1. NbSi₂ (space group #180), neutral Si vacancy, Si chemical potential set to that of the pure element: RPBE on rescaled r²SCAN geometries (remark: not checked against measurements) ΔE_f 2.3 eV